| Compound | Space group | System | Theory | Result |
|---|---|---|---|---|
| La4As2O3S6 | Iba2, No. 45 | - | r2SCAN | electron density of states mass 1.0 m_e; effective density of conduction states at 300 K 2.6e+19 per cm³; distance to the next conduction band 0.39 eV; hole mass 2.2 m_e; hole density of states mass 1.9 m_e; effective density of valence states at 300 K 6.4e+19 per cm³ |
| B1 lanthanum antimonide | - | - | r2SCAN+rVV10 | colour CIELAB (L*) 67; colour CIELAB (a*) -1; colour CIELAB (b*) -1; colour CIELAB (C*) 2 |
| thallium zirconium tungsten oxide (Tl2ZrW3O12) | C2, No. 5 | - | r2SCAN | electron density of states mass 4.2 m_e; effective density of conduction states at 300 K 2.2e+20 per cm³; distance to the next conduction band 0.42 eV; hole mass 3.4 m_e; hole density of states mass 8.3 m_e; effective density of valence states at 300 K 6e+20 per cm³ |
| LaY2Cu3 | P4/mmm | - | r2SCAN | volume 21.8 Å³/atom |
| K3Mg2PaSe6 | C2/m | - | r2SCAN+rVV10 shifted to the HSE06 gap | refractive index at 589 nm (perpendicular to the ab plane) 2.28; refractive index at 589 nm (along b) 2.44; refractive index at 589 nm (along a) 2.44 |
| rubidium thallium titanium chloride (RbTl2TiCl6) | P-1, No. 2 | - | r2SCAN+U+rVV10 | magnetisation 0.039 T |
| intermetallic TaWMo6 | P4/mmm, No. 123 | - | r2SCAN | interband ε2 (3 eV) 24; interband ε2 (5 eV) 23 |
| intermetallic La2Ag3In4Al | P-4m2, No. 115 | - | r2SCAN | electrons per atom (filled shells, La 5d) 2.1; band centre from the Fermi level (filled shells, La 5d) -1.85 eV; electrons per atom (filled shells, La 4f) 0.1; band centre from the Fermi level (filled shells, La 4f) -1.32 eV; electrons per atom (filled shells, Ag 4d) 9.7; band centre from the Fermi level (filled shells, Ag 4d) -5.18 eV |
| Ca3CdBr6Cl2 | C2/m, No. 12 | - | HSE06 | calculated least direct gap 4.50 eV; calculated band gap with spin-orbit coupling 4.42 eV |
| copper nickel iridium oxide (CuNi2IrO6) | P1, No. 1 | 193Ir Mössbauer spectroscopy | r2SCAN | isomer shift against Ir metal (Ir) 0.22 mm/s |
| intermetallic Ta2Pd5Pt5 | C2/m, No. 12 | - | r2SCAN | unscreened plasma energy of free electrons 2.93 eV; least unscreened plasma energy over polarisations 2.70 eV; sunlight absorbed by an opaque piece 38 %; daylight through a 10 nm film 14 %; width of hyperbolic range 0.00 eV; mean interband ε2 from 800 to 2500 nm 51 |
| C24H18Cu2I2N4O3 | C2, No. 5 | - | r2SCAN+rVV10 | energy above hull 227 meV/atom; cohesive energy 5.13 eV/atom; density 2.38 g/cm³; formation energy with spin-orbit coupling -0.111 eV/atom |
| La3Ir3Ga2 | Cmcm | - | r2SCAN | calculated band gap 0.00 eV |
| Li2HgAlF8 | Cmmm | - | r2SCAN | mean Bader basin volume (Li) 3.0 Å³; mean Bader basin volume (Hg) 15.9 Å³; mean Bader basin volume (Al) 3.0 Å³; mean Bader basin volume (F) 13.5 Å³ |
| potassium tantalum sulfide (K4Ta2S11) | P-1, No. 2 | - | r2SCAN+rVV10 | gap slope with pressure -42.2 meV/GPa; calculated gap slope with log volume 0.63 eV; calculated least direct gap slope with log volume 0.22 eV; hydrostatic bulk modulus 14.8 GPa |
| LaAuGa3 | I-4m2 | - | r2SCAN | wavelength (dip in reflectance) 750 nm; reflectance (dip in reflectance) 55 % |